{"formula": "ZnSi3O7", "sg": "Cc", "case": "B substituting for Si (site 2 of 3), 1 in 12", "xc": "r²SCAN+D3(BJ)", "net magnetic moment of the simulation cell (spin only) [μB]": 1, "maximum local spin moment [μB]": 0.125}
{"formula": "BeH₂", "sg": "I4̄2d", "xc": "mTASK", "computed VBM–CBM gap [eV]": 8.66}
{"formula": "K₂CdSnS₄", "sg": "C2", "case": "(100) facet, film 17.7 angstroms in thickness", "xc": "LDA", "electron affinity [eV]": 4.03}
{"formula": "Y₃Cu₄Si₄", "sg": "C2/m", "case": "Lu_Y defect (12-fold site), 1 of 9 replaced", "xc": "r²SCAN", "D(E) averaged from about 0.4 eV below to about 0.4 eV above EF [states/eV per atom]": 0.222}